Computed values

Calculations on an In atom (neighbours O at 2.11, 2.19, 2.24, 2.39 and 2.45 Å; H at 1.77 Å; nearest metal In at 3.30 Å; 1.77 Å from the defect) at an O vacancy holding two H (charge 0; as two H on metals; the missing O was bonded to 2 In and 1 Zn; nearest metals Zn at 1.9 Å, In at 2.2 Å, In at 2.4 Å, Zn at 3.2 Å and In at 3.4 Å) in amorphous indium-zinc oxide (5:1 In:Zn) with r²SCAN (remark: not checked against measurements; a learned potential made the glass; the structure isn't a minimum in HSE06; with the core hole its sign may differ) yield an In 1s binding energy shift in the initial-state approximation, relative to the In mean in the pristine film of 0.19 eV and a ΔE_B(In 1s, initial state) with respect to the same site in the defect-free cell of -0.20 eV.
With r²SCAN, we obtain for an In atom (bonded to 5 O; 2.48 Å from the defect) at interstitial H (charge -1; as a hydroxyl; nearest metals Zn at 2.3 Å, Zn at 2.4 Å, In at 2.5 Å, Zn at 2.7 Å and Ga at 2.8 Å) in amorphous In-Ga-Zn oxide (In:Ga:Zn = 5:1:3) (remark: not checked against measurements; a learned potential made the glass; the structure isn't a minimum in HSE06; it may ionize in a larger cell; metals trap two of the electrons, and in HSE06 such forms are almost never as stable as charge +1; includes a lasting rearrangement of the glass; without the cell's charged background, about 0.2 eV higher per unit of positive charge; with the core hole its sign may differ) an In 1s binding energy shift in the initial-state approximation, relative to the In mean in the pristine film of 0.21 eV and a ΔE_B(In 1s, initial state) with respect to the same site in the defect-free cell of 0.15 eV.
With r²SCAN, we obtain for an In atom (bonded to 6 O; 2.86 Å from the defect) at an O vacancy (charge 0; the missing O was bonded to 1 In and 2 Ga; nearest metals In at 1.6 Å, Ga at 1.8 Å, Ga at 2.1 Å, In at 2.9 Å and In at 3.6 Å) in In-Ga-Zn oxide (amorphous, 2:3:1 metal atomic ratio) (remark: not checked against measurements; a learned potential made the glass; with the core hole its sign may differ) an In 1s binding energy shift in the initial-state approximation, relative to the In mean in the pristine film of 0.18 eV and a ΔE_B(In 1s, initial state) with respect to the same site in the defect-free cell of 0.16 eV.
Calculations on an In atom (bonded to 6 O; to 5 O without the defect; 2.61 Å from the defect) at interstitial H (charge +1; as a hydroxyl; nearest metals Ga at 2.4 Å, In at 2.6 Å, Ga at 2.6 Å, In at 2.9 Å and In at 2.9 Å) in In-Ga-Zn oxide (amorphous, 3:1:1 metal atomic ratio) with r²SCAN (remark: not checked against measurements; a learned potential made the glass; without the cell's charged background, about 0.2 eV higher per unit of positive charge; with the core hole its sign may differ) yield an In 1s binding energy shift in the initial-state approximation, relative to the In mean in the pristine film of -0.01 eV and a ΔE_B(In 1s, initial state) with respect to the same site in the defect-free cell of 0.25 eV.
Calculations on an In atom (bonded to 5 O; 2.59 Å from the defect) at interstitial H (charge +1; as a hydroxyl; nearest metals Zn at 2.3 Å, In at 2.6 Å, In at 2.7 Å, In at 2.7 Å and In at 2.8 Å) in amorphous indium-zinc oxide (2:1 In:Zn) with r²SCAN (remark: not checked against measurements; a learned potential made the glass; the structure isn't a minimum in HSE06; without the cell's charged background, about 0.2 eV higher per unit of positive charge; with the core hole its sign may differ) yield an In 1s binding energy shift in the initial-state approximation, relative to the In mean in the pristine film of 0.22 eV and a ΔE_B(In 1s, initial state) with respect to the same site in the defect-free cell of 0.30 eV.
With r²SCAN, we obtain for an In atom (bonded to 6 O; 3.21 Å from the defect) at an O vacancy holding one H (charge -1; as H on metal; the missing O was bonded to 1 In and 2 Ga; nearest metals Ga at 1.7 Å, Ga at 1.9 Å, In at 1.9 Å, In at 3.2 Å and In at 3.3 Å) in amorphous In-Ga oxide (In:Ga = 2:1) (remark: not checked against measurements; a learned potential made the glass; it may ionize in a larger cell; metals trap two of the electrons, and in HSE06 such forms are almost never as stable as charge +1; without the cell's charged background, about 0.2 eV higher per unit of positive charge; with the core hole its sign may differ) an In 1s binding energy shift in the initial-state approximation, relative to the In mean in the pristine film of 0.11 eV and a ΔE_B(In 1s, initial state) with respect to the same site in the defect-free cell of -0.16 eV.
Calculations on an In atom (bonded to 6 O; 3.16 Å from the defect) at interstitial H (charge -1; as H on metal; nearest metals In at 1.8 Å, In at 2.2 Å, Zn at 2.8 Å, In at 3.2 Å and Ga at 3.4 Å) in In-Ga-Zn oxide (amorphous, 3:2:1 metal atomic ratio) with r²SCAN (remark: not checked against measurements; a learned potential made the glass; usually not the lowest form at this charge; without the cell's charged background, about 0.2 eV higher per unit of positive charge; with the core hole its sign may differ) yield an In 1s binding energy shift in the initial-state approximation, relative to the In mean in the pristine film of 0.17 eV and a ΔE_B(In 1s, initial state) with respect to the same site in the defect-free cell of -0.21 eV.
With r²SCAN, we obtain for an In atom (bonded to 5 O; to 6 O without the defect; 2.25 Å from the defect) at an O vacancy (charge 0; the missing O was bonded to 3 In and 1 Ga; nearest metals In at 1.7 Å, Ga at 1.8 Å, In at 2.2 Å, In at 2.6 Å and Ga at 3.0 Å) in amorphous indium-gallium oxide (1:1 In:Ga) (remark: not checked against measurements; a learned potential made the glass; with the core hole its sign may differ) an In 1s binding energy shift in the initial-state approximation, relative to the In mean in the pristine film of 0.04 eV and a ΔE_B(In 1s, initial state) with respect to the same site in the defect-free cell of 0.43 eV.